compound	symmetry	case	theory	volume [Å³/atom]
BaEuAg<sub>2</sub>Cu<sub>2</sub>Ge<sub>4</sub>	C222	-	PBEsol	19.7
Zn<sub>4</sub>S<sub>2</sub>SeTe	Pm	-2.4% biaxial strain in the (001) plane	PET-OMAD-S (machine-learned potential)	21.5